Calculated properties

formula  space group  functional  magnetic moment [μB per atom]
WCo3Ni4  I4/mmm  r²SCAN  0.8
monoclinic Cl6 Cr1 Sr2  P21/c  r²SCAN+U+rVV10  0.4
monoclinic Na1 O4 Pu1  P21/c  r²SCAN  0.0
orthorhombic Nb2 Rh1 Ti3  Cmmm  r²SCAN  0.0
orthorhombic Cu2 Pt1 Sc6  Immm  r²SCAN  0.1
Sc3Mg2Cu2  Cmmm  r²SCAN  0.1
hexagonal In3 Ni1 Sc8  P63mc  r²SCAN  0.0
TiNbO4  P-1  r²SCAN+U  0.0